Simulation summary

With BEEF-vdW, we obtain for tetragonal GaBN2 (P-4m2, #115) (remark: doubtful: the cell and its end members may not have kept one structure) a mixing energy relative to GaN and BN in the F-43m structure of 357.4 meV per atom. Calculations on cubic Ga3BN4 (P-43m, #215) with r2SCAN+D3(BJ) yield a mixing energy relative to GaN and BN in the F-43m structure of 211.3 meV per atom.